DFT results

the first transition state in the aqueous cleavage of the Al-P bond of Al(OH)2(H2O)-PH2 (a cluster model of AlP) by H3PO4, 3 further explicit waters, etchant at 1 mol/L, a path on which the metal first binds the new group; at this point: Al-O forms and H transfer
functional: ωB97M-V/SMD//B3LYP-D4
Al-P Wiberg bond order (bond to the leaving group): 0.82
IAO charge on the central Al atom: 1.30 e
IAO atomic charge on the departing P atom: -0.36 e
Wiberg bond index of the forming Al–O bond: 0.24